Simulation summary

* tantalum molybdenum tungsten boride TaMo3W4B4 (space group Amm2): r²SCAN average nearest-neighbor distance around Mo (CN = 15) 2.781 Å